Calculated properties

At the a mean-field microkinetic model on rev-vdW-DF2 (worse than guessing on published processes) level, the (EtCp)Ir(CO)2/O2/NH3 three-step thermal ALD process for Ir on Ir(111) (doses: 10 Pa for 2 s then 100 Pa for 10 s then 100 Pa for 10 s, with 5 s purges) (remark: this model missed its lab check; the precursor already loosens a ligand as it lands; the model has no sink for the precursor's carbon, so any that stays limits growth; no sign that the precursor is stable; rests on which adsorbates are assumed to crowd each other; the precursor may go on decomposing, so the real window may end far lower; the film may be impure; near this end, the outcome rests on a by-product's vapour pressure, which is very unsure) shows a maximum ALD window temperature in a 50–400 °C scan of 400 °C. According to a mean-field microkinetic model on r2SCAN+rVV10//rev-vdW-DF2 (worse than guessing on published processes), the Rh(C2H4)2Cp/O3/H2 thermal ALD process for Rh on Rh(111) (doses: 10 Pa for 2 s then 100 Pa for 10 s then 100 Pa for 10 s, with 5 s purges) (remark: this model missed its lab check; the model has no sink for the precursor's carbon, so any that stays limits growth; no sign that the precursor is stable; the slab's lower magnetic state isn't used) has a maximum ALD window temperature in a 50–400 °C scan of 400 °C. According to a mean-field microkinetic model on r2SCAN+rVV10//rev-vdW-DF2 (worse than guessing on published processes), ruthenium growth on Ru(0001) by thermal ALD with sequential pulses of Ru(COD)(CO)3, O2 and H2 (doses: 10 Pa for 2 s then 100 Pa for 10 s then 100 Pa for 10 s, with 5 s purges, cod: 1,5-cyclooctadiene) (remark: this model missed its lab check; the model has no sink for the precursor's carbon, so any that stays limits growth; no sign that the precursor is stable) has a maximum ALD window temperature in a 50–400 °C scan of 400 °C. According to a mean-field microkinetic model on rev-vdW-DF2 (worse than guessing on published processes), thermal ALD of Mo on Mo(110) from Mo(CH2CHCHCH2)3, then O2 (doses: 10 Pa for 2 s then 100 Pa for 10 s, with 5 s purges) (remark: this model missed its lab check; depends on steps whose barriers are unknown; the precursor already loosens a ligand as it lands; the model has no sink for the precursor's carbon, so any that stays limits growth; no sign that the precursor is stable; saturation is unsure, as dense layers rebuild the surface; rests on which adsorbates are assumed to crowd each other; the precursor may go on decomposing, so the real window may end far lower; the film may be impure) has a maximum ALD window temperature in a 50–400 °C scan of 400 °C. According to a mean-field microkinetic model on rev-vdW-DF2 (worse than guessing on published processes), thermal ALD of RhSi on Si-terminated MnP-type RhSi(011) (axes b < a < c) from Rh(acac)(CO)2, then SiH4, then H2 (doses: 10 Pa for 2 s then 100 Pa for 10 s then 100 Pa for 10 s, with 5 s purges, acac: acetylacetonate) (remark: this model missed its lab check; growth from the precursor alone may be false; the precursor already loosens a ligand as it lands; the model has no sink for the precursor's carbon, so any that stays limits growth; no sign that the precursor is stable; rests on which adsorbates are assumed to crowd each other; the precursor may go on decomposing, so the real window may end far lower; the film may be impure; near this end, the cycles swing, perhaps falsely, and their mean is taken) has a maximum ALD window temperature in a 50–400 °C scan of 400 °C.